First-principles data

amorphous InGaZnO4 of low density (5.24 g/cm³), In atom (bonded to 5 O; 3.51 Å from the defect) at interstitial H (charge -1; as H on metal; nearest metals Zn at 1.6 Å, Zn at 1.7 Å, Ga at 2.7 Å, Zn at 3.1 Å and In at 3.1 Å) by LAK on r2SCAN geometries (remark: such values missed their lab check, which had only other elements; a learned potential made the glass; usually not the lowest form at this charge) => quadrupole coupling C_Q of ¹¹⁵In -292 MHz